r2SCAN+rVV10 predicts that AlInSe4 in C2/m has a m_e* of 0.72 m₀.
PBEsol+D3(BJ) predicts that MgCdHg2Te4 in Pm has a m_e* of 0.06 m₀.
r2SCAN+D4 predicts that AuInTeSe in P1 has a m_e* of 0.40 m₀.
r2SCAN+D3(BJ)-ATM gives ZnC4H4Se4 in C2 (remark: doubtful) a m_e* of 1.86 m₀.
r2SCAN predicts that Pb4ZnS3Se2 in I4mm has a m_e* of 0.24 m₀.
PBEsol gives MgZnBe2Se4 in I-4 a m_e* of 0.25 m₀.
r2SCAN gives BaTiIrIn in F-43m (remark: doubtful: the gap is so narrow that the bands may be inverted) a m_e* of 0.96 m₀.
TASK predicts that SnGe2O6 in P-31m has a m_e* of 0.26 m₀.
TASK gives Pb6Bi3IBr2 in C2/m a m_e* of 0.13 m₀.
TASK gives PbAg2S2 in P-3m1 a m_e* of 0.21 m₀.
mBJ predicts that Ba2CaTe3 in P-3m1 has a m_e* of 0.44 m₀.
r2SCAN+D3(BJ) predicts that CsAcSeTe in R3m has a m_e* of 0.52 m₀.